InGaAlAs3 (P3m1)
functional: AM05
min. optical phonon freq. at Γ (imag. as negative): 44.88 cm^-1